Calculated properties

formula; case; functional; result
gaseous SiCl(NMe2); name: chloro(dimethylamido)silicon; ωB97M-V//ωB97X-D3(BJ); "Si 3s character of the vertically ionized orbital 37 %; Si 3p character of the vertically ionized orbital 32 %; Cl 3p character of the vertically ionized orbital 19 %; N 2p character of the vertically ionized orbital 4 %; rms radius of the hole orbital for vertical ionization 1.7 angstrom"
gaseous Si(NMe2)(OEt); name: (dimethylamido)(ethoxo)silicon; ωB97M-V//ωB97X-D3(BJ); "Si 3s character of the vertically ionized orbital 37 %; Si 3p character of the vertically ionized orbital 33 %; O 2p character of the vertically ionized orbital 15 %; N 2p character of the vertically ionized orbital 4 %; C 2p character of the vertically ionized orbital 4 %; rms radius of the hole orbital for vertical ionization 1.6 angstrom"
gaseous SiF3(NH3); name: amminetrifluorosilicon; ωB97M-V//ωB97X-D3(BJ); "Si 3s character of the vertically ionized orbital 36 %; Si 3p character of the vertically ionized orbital 27 %; F 2p character of the vertically ionized orbital 16 %; N 2p character of the vertically ionized orbital 8 %; ionized-orbital character not attributable to occupied free-atom shells (vertical ionization) 7 %; rms radius of the hole orbital for vertical ionization 1.6 angstrom"
gaseous SiCl(OH)2; name: chlorodihydroxosilicon; ωB97M-V//ωB97X-D3(BJ); "Si 3s character of the vertically ionized orbital 30 %; Si 3p character of the vertically ionized orbital 29 %; O 2p character of the vertically ionized orbital 20 %; Cl 3p character of the vertically ionized orbital 14 %; ionized-orbital character not attributable to occupied free-atom shells (vertical ionization) 6 %; rms radius of the hole orbital for vertical ionization 1.7 angstrom"